Calculated properties

baddeleyite-type HfO2 by PET-OMAD-S+D3(BJ) (machine-learned potential) -> energy relative to the Pca21 structure -14.72 meV/atom